Calculated properties

Task: estimate the LDA result for BaMgTe2 in P4/mmm, tetragonal (remark: doubtful: the cell and its end members may not have kept one structure).
Answer: formation energy referenced to the Fm-3m phases of BaTe and MgTe 229.0 meV/atom